Simulation summary

| Formula | Case | Method | Remark | Result |
|---|---|---|---|---|
| Si-O bond-breaking step in wet etching of low-k SiCOH (modeled by the Si(OSiH₃)₂(CH₃)-OSiH₃ cluster) by NH₃ in water | microsolvated by 3 extra waters, 1 mol/L etchant, associative route | ωB97M-V/C-PCM//B3LYP-D4 | this method missed its lab check; the change with temperature is unreliable | log10 of the Eyring rate per bond in s⁻¹ (80 °C, 1 mol/L of etchant) -10.1 |
| H₂SO₄-aided aqueous reaction of water with the SiO₂ model cluster Si(OSiH₃)(OH)₂-OSiH₃ that breaks the Si–O bond | 3 extra explicit H2O, [preassociated etchant] = 1 M, associative mechanism | ωB97M-V/C-PCM//B3LYP-D4 | this method missed its lab check; the change with temperature is unreliable | log10 of the Eyring rate per bond in s⁻¹ (80 °C, 1 mol/L of preassociated etchant) 0.5; log10 of the Eyring rate per bond in s⁻¹ (160 °C, 1 mol/L of preassociated etchant) 0.8 |